DFT results

Formula	Symmetry	Method	Remark	Volume [Å3/atom]
Ge<sub>2</sub>PtS<sub>2</sub>Te<sub>2</sub>	C2/m, No. 12	PET-OMAD-S+D3(BJ) (machine-learned potential)	doubtful: it relaxed to a cell whose proportions differ from the given one's by over 8%	21.4
Au<sub>4</sub>SnGeSb<sub>2</sub>	Imma, No. 74	HSE06	-	22.1